Simulation summary

| compound | space group | case | method | remark | result |
|---|---|---|---|---|---|
| one In atom on free-standing monolayer h-BN with a divacancy | - | - | HSE06+rVV10 on r2SCAN+rVV10 geometries | the same calculation in r2SCAN+rVV10 missed its lab check | maximum binding energy over all sites, relative to the free atom (positive = bound) 5.20 eV; penetration transition-state energy vs. free atom -4.81 eV; most favourable site energy, adatom on the perfect sheet taken as zero -4.89 eV; relative energy of the pass-through transition state (zero: adatom on pristine sheet) -4.51 eV |
| one Ir atom on suspended single-layer 1H-MoSe2 with one O substituting for Se on the upper side | - | - | rev-vdW-DF2 on r2SCAN+rVV10 geometries | the same calculation in r2SCAN+rVV10 missed its lab check | maximum binding energy over all sites, relative to the free atom (positive = bound) 3.69 eV; penetration transition-state energy vs. free atom -2.11 eV; most favourable site energy, adatom on the perfect sheet taken as zero -0.53 eV; relative energy of the pass-through transition state (zero: adatom on pristine sheet) 1.05 eV |
| single Zr atom on freestanding 1H-phase NbS2 monolayer with two S vacancies on opposite faces at nearest sites | - | - | rev-vdW-DF2 | the same calculation in r2SCAN+rVV10 missed its lab check; a lower state that displaces an atom of the sheet isn't counted | maximum binding energy over all sites, relative to the free atom (positive = bound) 7.47 eV; lowest-energy-site energy with respect to bulk zirconium -1.12 eV; most favourable site energy, adatom on the perfect sheet taken as zero 0.55 eV |
| Cu | Fm-3m, cubic | substitutional Al-P pair (both on Cu sites), 108-site supercell, 3.65 Å apart, on lattice sites 3.57 Å apart, sharing 4 host neighbours | r2SCAN | this method missed its lab check on indium's pairs in Cu and Ag; may not be converged with the k-mesh | binding energy (positive for attraction) -0.036 eV |
| Ta | Im-3m, cubic | pair of hydrogen and nitrogen interstitials, 108-site supercell, 3.74 Å apart, sharing 1 host neighbour, H beside 4 Ta, N beside 6 Ta | PBEsol on rescaled r2SCAN geometries | not checked against measurements | binding energy (positive for attraction) 0.032 eV |
| one Nb atom on free-standing monolayer 1H-MoS2 with one S vacancy in the upper face | - | - | HSE06+rVV10 on r2SCAN+rVV10 geometries | the same calculation in r2SCAN+rVV10 missed its lab check | maximum binding energy over all sites, relative to the free atom (positive = bound) 5.82 eV; penetration transition-state energy vs. free atom -1.54 eV; most favourable site energy, adatom on the perfect sheet taken as zero -3.13 eV; relative energy of the pass-through transition state (zero: adatom on pristine sheet) 1.15 eV |
| one Co atom on free-standing pristine monolayer GaSe | - | - | rev-vdW-DF2 on r2SCAN+rVV10 geometries | the same calculation in r2SCAN+rVV10 missed its lab check | maximum binding energy over all sites, relative to the free atom (positive = bound) 3.81 eV; penetration transition-state energy vs. free atom -2.31 eV |
| one Mn adatom on free-standing graphene with a V2(H)4 divacancy, i.e. one H bonded to each of the 4 rim atoms | - | - | r2SCAN+rVV10 | this method missed its lab check | maximum binding energy over all sites, relative to the free atom (positive = bound) 0.80 eV; penetration transition-state energy vs. free atom -0.01 eV; lowest-energy-site energy with respect to bulk manganese 2.66 eV; E_f of the penetration transition state (μ_Mn = bulk Mn) 3.44 eV; most favourable site energy, adatom on the perfect sheet taken as zero -0.39 eV; relative energy of the pass-through transition state (zero: adatom on pristine sheet) 0.40 eV |
| single Cs adatom on free-standing pristine graphene | - | - | HSE06+rVV10 on r2SCAN+rVV10 geometries | the same calculation in r2SCAN+rVV10 missed its lab check | maximum binding energy over all sites, relative to the free atom (positive = bound) 1.65 eV; penetration transition-state energy vs. free atom 18.27 eV |
| Rh adatom on freestanding 1H-MoS2 (monolayer, ε = 4% biaxial tension) with one S vacancy on each side, nearest to each other | - | - | rev-vdW-DF2 on r2SCAN+rVV10 geometries | the same calculation in r2SCAN+rVV10 missed its lab check | maximum binding energy over all sites, relative to the free atom (positive = bound) 5.39 eV; most favourable site energy, adatom on the perfect sheet taken as zero -1.83 eV |
| single Ru atom on unsupported pristine single-layer graphene at 6% equibiaxial tensile strain | - | - | rev-vdW-DF2 on r2SCAN+rVV10 geometries | the same calculation in r2SCAN+rVV10 missed its lab check | maximum binding energy over all sites, relative to the free atom (positive = bound) 2.55 eV; penetration transition-state energy vs. free atom 1.02 eV |
| Au adatom on free-standing tetravacancy graphene (missing one C and its 3 nearest neighbours) | - | - | HSE06+rVV10 on r2SCAN+rVV10 geometries | the same calculation in r2SCAN+rVV10 missed its lab check | maximum binding energy over all sites, relative to the free atom (positive = bound) 1.76 eV; most favourable site energy, adatom on the perfect sheet taken as zero -1.46 eV |